Computed values

[DFT-PBE] Co2BeO3 (Imm2), neutral O vacancy (V_O) (next to 1 Be), calculated in a cell of 30 atoms: calculated widest band gap in the vicinity of the Fermi level = 0.218 eV
[DFT (LDA)] NaTl-type InNa (001) surface, thickness t = 7.4 Å: vacuum work function = 3.26 eV
[RPBE] MoS2, neutral Mo vacancy (V_Mo) in a sheet, 36-atom simulation cell, biaxially strained in-plane by -2.4%: E_vac − E_VBM = 5.33 eV
[PBE+D3(BJ)] TiHfS2Se2 (Cm), isolated sheet, 1 layer thick: vacuum work function = 5.45 eV
[DFT-PBEsol] Zn2SSe (P3m1), (11-20) surface, 7.8 Å film: surface energy per unit area = 0.38 J m-2
[PBE+D3(BJ)] ZnCdCs6Br10 (I-42m), neutral Br vacancy (V_Br) (next to 8 Br and 6 Cs), calculated in a cell of 36 atoms: calculated widest band gap in the vicinity of the Fermi level = 3.092 eV, calculated highest occupied to lowest unoccupied eigenvalue gap = 0.000 eV
[DFT-PBE] Al2GaSb3, slab cut parallel to the (11-20) plane, thickness ≈ 9 Å, indexed as {110} in the underlying cubic cell, P substituted for the outermost Sb: calculated Eg^dir = 0.665 eV
[DFT (LDA)] MgNi2O4 (I41/a) (remark: doubtful): magnetic moment per atom = 0.28 μ_B/atom
[DFT-PBE] Ru2LaRbO6 (P4/mmm), neutral O vacancy (V_O) (site 1 of 3), relative to the pure elements, supercell of 30 atoms: ΔEf = 2.53 eV
[DFT-PBE] AlAs, (110) film, about 10 Å thick, with N for the outermost As: vacuum work function = 4.70 eV
[DFT (r2SCAN)] TiGeSi (Fdd2), Zr substituting for Ti (Zr_Ti), doped with 25% zirconium: lattice parameter along the a axis = 4.985 Å, b = 8.748 Å, lattice parameter c = 8.549 Å, average bond length at the dopant site (10 nearest neighbors) = 2.810 Å, volumetric strain based on volume per atom = 4.358 %
[MACE-MPA-0+D3(BJ) (machine-learned potential)] Hg2Cd3S4Se (R3m): frequency of the lowest Γ-point optical mode (negative values denote imaginary frequencies) = 16.51 cm-1
[DFT-PBEsol] β-V2N, neutral B interstitial (B_i), calculated in a cell of 27 atoms: density of states within about 0.4 eV of the Fermi energy = 0.634 states/eV per atom
[DFT (r2SCAN)] InScYN3 (100) surface (C2/m), thickness t = 14.7 Å: calculated energy gap = 0.87 eV
[DFT (r2SCAN)] RhO2 (P42/mnm), F substituting for O, 6.25% F (remark: doubtful: the average over energy may be far from the value at the Fermi level itself, and can even change the other way): density of states within about 0.4 eV of the Fermi energy = 0.544 states/eV per atom
[BLYP] rhombohedral NbLiO3 (R3c) (remark: doubtful: it includes the strain energy of another functional's geometry): heat of formation = -2.71 eV per atom; vs measured: formation enthalpy = -1338 kJ/mol
[WC] RePb2NaO6 (Fm-3m): heat of formation = -1.43 eV per atom
[DFT-PBE] BaSi (001) surface (Cmcm), thickness t = 8.3 Å: density of states within about 0.2 eV of the Fermi energy = 0.939 states/eV per atom
[revPBE] HfTiO4 (P21212), (010) surface, 5.1 Å film (remark: doubtful: it includes the strain energy of another functional's geometry): surface energy per unit area = 0.87 J m-2
[SevenNet-l3i5 (machine-learned potential)] 2H-GaSb (11-20) surface, thickness t = 10.8 Å: surface energy per unit area = 0.39 J m-2
[DFT (LDA)] PbLi2GeS4 (I-42m), Al substituting for Ge (Al_Ge), sublattice concentration 1/4: calculated widest band gap in the vicinity of the Fermi level = 2.032 eV, calculated highest occupied to lowest unoccupied eigenvalue gap = 0.000 eV; vs measured: undoped PbLi2GeS4 (tetragonal, I-42m): band gap = 2.41 eV
[r2SCAN+rVV10] BAs (P63/mmc), sheet, 3 layers: E_vac − E_VBM = 5.15 eV
[DFT-PBE] BiSbSe3, Zr substituting for Bi in a sheet, 1 in 7 (remark: doubtful): net μ_spin per cell = 0.226 μ_B, highest spin magnetic moment among all atomic sites = 0.056 μ_B
[LAK] WSSe (R3m), isolated sheet, 2L (remark: doubtful): conduction-band effective mass = 0.35 m_e